(010) CoNiGeSi surface (Pmc21), 11.6 Å film by RPBE (remark: doubtful: it includes the strain energy of another functional's geometry) => surface energy 1.71 J/m²
zinc-blende CdSe (F-43m), (110) surface, 12.9 Å film by PET-OMat-S (machine-learned potential) => surface energy 0.26 J/m²